Calculated properties

formula, space group, method, result
TlCu₂Se₂, "I4/mmm, #139", DFT-r2SCAN, bulk modulus B0 43 GPa
Bi2SeS2, R-3m, r2SCAN with spin–orbit coupling, magnitude of the valence-band spin splitting 0.00 meV; α (VB spin splitting) 0.00 eV Å; spin splitting ΔCB 0.00 meV; CB spin-splitting coefficient α 0.00 eV Å
Li₂As, "P-62c, #190", DFT-r2SCAN, plasma frequency 3.10 eV; root mean square (RMS) electron velocity on the Fermi surface 5.82 ×10⁵ m/s; ρ0λ product 48.6 ×10⁻¹⁶ Ω m²; smallest principal plasma frequency 0.43 eV; largest principal value of ωp 5.34 eV; best-axis ρλ 17.7 ×10⁻¹⁶ Ω m²
ZrVW, "Imma, #74", DFT-r2SCAN, absorption cross section per unit volume of a small sphere in water from 400 to 700 nm 10 μm²/μm³; absorption cross section per unit volume of a small sphere in water from 700 to 1350 nm 3.8 μm²/μm³
TaRuB, "Pbam, #55", DFT-r2SCAN, plasma frequency 2.74 eV; root mean square (RMS) electron velocity on the Fermi surface 2.59 ×10⁵ m/s; ρ0λ product 18.2 ×10⁻¹⁶ Ω m²; smallest principal plasma frequency 1.43 eV; largest principal value of ωp 4.20 eV; best-axis ρλ 8.26 ×10⁻¹⁶ Ω m²
Ti₃VSn₂N₂, "P3m1, #156", DFT-r2SCAN, occupation n_5p per Sn atom 2.9; band center ε_5p − EF of occupied Sn states -3.77 eV; occupation n_2p per N atom 4.1; band center ε_2p − EF of occupied N states -5.79 eV
Mn₂CoPt₉, "P4/mmm, #123", DFT-r2SCAN, bulk resistivity times mean free path along the axis where the product is largest 10.5 ×10⁻¹⁶ Ω m²; transport spin polarisation 19 %
Sr₂HfIrO₆, "C2/m, #12", DFT-HSE06, maximum magnitude of the atomic-sphere moment μ(Ir) 0.52 Bohr magnetons
Hf₃PtC, "Cmcm, #63", DFT-r2SCAN, mean Bader basin volume V_Bader of Hf 14.3 Å^3; mean Bader basin volume V_Bader of Pt 27.8 Å^3; mean Bader basin volume V_Bader of C 14.3 Å^3
TiAgIn, Cmcm, DFT-r2SCAN, EFG tensor eigenvalue Vzz for In 8.68 ×10²¹ V/m²; In-site field-gradient asymmetry parameter 0.93; magnitude of e²qQ/h at the In site 162 MHz; position of the highest-frequency peak in the indium NQR spectrum 25.0 MHz
KSbI4, C2/m, r2SCAN+rVV10, cell volume per atom 42.5 Å³ per atom
silver(II) fluoride, "Immm, #71", r2SCAN+rVV10, density of states effective mass for electrons 7.2 m0; effective density of states at the conduction band edge at 300 K 4.8e+20 cm⁻³; energy of the next same-spin conduction band above the lowest conduction band 4.44 eV; hole effective mass mp* 4.3 m0; hole DOS effective mass 5.0 m0; valence-band effective DOS at 300 K 2.8e+20 cm⁻³
Mg5Pt4Sn, P4/mmm, DFT-r2SCAN, hyperbolic bandwidth 0.00 eV; interband ε2 averaged over 800–2500 nm 44
BaMgAg₃, "P6₃/mmc, #194", DFT-r2SCAN, absorption cross section per unit volume of a small sphere in water from 400 to 700 nm 31 μm²/μm³; absorption cross section per unit volume of a small sphere in water from 700 to 1350 nm 5.7 μm²/μm³
Mn₄Se₃S₂, "C2/m, #12", DFT-r2SCAN, occupation n_3d per Mn atom 5.3; band center ε_3d − EF of occupied Mn states -3.51 eV; occupation n_4p per Se atom 4.9; band center ε_4p − EF of occupied Se states -3.40 eV; occupation n_3p per S atom 4.9; band center ε_3p − EF of occupied S states -3.41 eV
CsFeP₄O₁₂, "P2₁, #4", r2SCAN+U, cell volume per atom 14.4 Å³ per atom
CaVSi₂O₆, "C2/c, #15", r2SCAN+U, electron effective mass 0.47 m0
Cd₃AsI₃, "Pm, #6", r2SCAN+rVV10 shifted to the HSE06 gap, "real part of the refractive index at 589 nm with the electric field 20° off the a axis 2.54; n (E ∥ b, λ = 589 nm) 2.66; refractive index (589 nm, 20° from c) 2.66"
AgCrSnS₄, "Imma, #74", r2SCAN shifted to the HSE06 gap, "calculated onset energy in excess of the band gap Eg 0.06 eV; direct absorption onset at α = 10 μm⁻¹ 2.42 eV; optical absorption coefficient for vertical transitions at a wavelength of 589 nm 3.6 per μm; ideal solar cell efficiency η (thickness L = 0.5 μm, direct absorption) 30.3 %"
Ba₂InSnO₆, "Fm-3m, #225", DFT-r2SCAN, Ba 5d contribution to N(EF) in states per eV per Ba atom 0.036; In 5s contribution to N(EF) in states per eV per In atom 0.00; In 5p contribution to N(EF) in states per eV per In atom 0.011; Sn 5s contribution to N(EF) in states per eV per Sn atom 0.00; Sn 5p contribution to N(EF) in states per eV per Sn atom 0.007; O 2p contribution to N(EF) in states per eV per O atom 0.95
SmPS, "Pnma, #62", DFT-r2SCAN, nearest-neighbour P–P distance 2.24 angstrom; shortest Sm–S distance 2.79 angstrom
MnFeB₂, "Amm2, #38", DFT-r2SCAN, nearest-neighbour B–B distance 1.78 angstrom; shortest Fe–B distance 2.17 angstrom; shortest Mn–B distance 2.18 angstrom
Sr₃Pd₈Zn, "R3m, #160", DFT-r2SCAN, mean Bader basin volume V_Bader of Sr 17.4 Å^3; mean Bader basin volume V_Bader of Pd 20.3 Å^3; mean Bader basin volume V_Bader of Zn 17.9 Å^3
CaGa₂Bi₂, "R-3m, #166", r2SCAN+rVV10, Ca 3d contribution to N(EF) in states per eV per Ca atom 0.026; Ga 4s contribution to N(EF) in states per eV per Ga atom 0.031; Ga 4p contribution to N(EF) in states per eV per Ga atom 0.011; Bi 6s contribution to N(EF) in states per eV per Bi atom 0.006; Bi 6p contribution to N(EF) in states per eV per Bi atom 0.052
Mg8Zn2In, Immm, DFT-r2SCAN, occupation n_3d per Zn atom 10; band center ε_3d − EF of occupied Zn states -7.55 eV; occupation n_5s per In atom 1.7; band center ε_5s − EF of occupied In states -5.92 eV; occupation n_5p per In atom 3.9; band center ε_5p − EF of occupied In states -2.66 eV
FrPH₂, "Pmmn, #59", DFT-HSE06, calculated bandgap 2.58 eV
KZnCrCl6, P-31c, r2SCAN+U+rVV10, total magnetic moment per atom 0.33 μ_B/atom
FeSi-type ZrSb, -, DFT-r2SCAN, ε2^inter(3 eV) 14; ε2^inter(5 eV) 15
pyrochlore Cd₂Ru₂O₇, -, DFT-r2SCAN, shear elastic modulus 89.5 GPa; Young's modulus 231 GPa; Poisson's ratio σ 0.29; crystal density 6.88 g/cm3; modulus of hydrostatic compression 181 GPa; elastic anisotropy index Aᵁ 0.05
Sr2ScS3, P-3m1, DFT-r2SCAN, occupation n_3d per Sc atom 1.8; occupation n_3p per S atom 5.2; band center ε_3p − EF of occupied S states -4.48 eV
HfNbSnC, "P-3m1, #164", DFT-r2SCAN, single-crystal elastic constant C11 268 GPa; single-crystal elastic constant C12 95.6 GPa; single-crystal elastic constant C13 105 GPa; single-crystal elastic constant C33 286 GPa; single-crystal elastic constant C44 112 GPa; single-crystal elastic constant C14 -0.1 GPa
Tl₂PtNp₃O₁₂, "R-3m, #166", DFT-r2SCAN, density of states effective mass for electrons 1.9 m0; effective density of states at the conduction band edge at 300 K 6.5e+19 cm⁻³; energy of the next same-spin conduction band above the lowest conduction band 0.06 eV; separation between Ec↑ and Ec↓ 0.07 eV; hole effective mass mp* 2.1 m0; hole DOS effective mass 1.6 m0